First-principles data

MgHg4SeTe4 in R3m / PET-OMat-S+D3(BJ) (machine-learned potential) / mean atomic volume: 33.6 Å³/atom